Simulation summary

crystal; symmetry; case; theory; result
Te7O6F30; R-3; Sn on Te's site; the study of a defect (r2SCAN+rVV10, along one configuration coordinate); defect Huang-Rhys factor S 23.8
PtSiSb; Pbca; -; DFT-r2SCAN; "crystallographic density D_x 9.79 g/cm^3; ΔE vs. competing phases -23 meV/atom; E_coh 4.82 eV per atom"
Ni₂Si₃; P6₃/mmc; -; DFT-r2SCAN; "crystallographic density D_x 5.22 g/cm^3; ΔE vs. competing phases 15 meV/atom; E_coh 5.05 eV per atom; density of states at the Fermi level 0.27 per eV per atom"
Cu₃NbO₄; I-42m; -; DFT-r2SCAN; "crystallographic density D_x 5.84 g/cm^3; ΔE vs. competing phases 206 meV/atom; E_coh 5.03 eV per atom; density of states at the Fermi level 0.04 per eV per atom"
Pr₂NiIr; P2₁/m; -; DFT-r2SCAN; compression modulus 77 GPa
Pt₅Ga₃; Cmmm; -; DFT-r2SCAN; average formation energy E_f for a vacancy set 0.02 eV
(010)-oriented NaSn₂Se₃ surface; Immm; -; r2SCAN+rVV10; work function φ 4.4 eV
La2ZnSb4; P-4m2; -; r2SCAN+rVV10; "crystallographic density D_x 6.93 g/cm^3; ΔE vs. competing phases -44 meV/atom; E_coh 3.99 eV per atom; density of states at the Fermi level 0.37 per eV per atom"